DFT results

r²SCAN with HSE06 band edges gives a native magnesium interstitial in geikielite (MgTiO₃) (remark: further charges may be stable) a ZPL for capture of a valence-band hole (initial charge state 0) of 4.23 eV, a structural relaxation energy after a defect of charge 0 captures a hole of 0.50 eV, a mean phonon energy of the q → q + 1 hole-capture transition with q = 0 of 72 meV, a lower bound on the HR factor for hole capture at charge 0 of 6.9, a classical energy barrier for hole capture by multiphonon emission at charge 0 of 6.97 eV and a luminescence band maximum for radiative capture of a hole by the defect with charge 0 of 3.73 eV.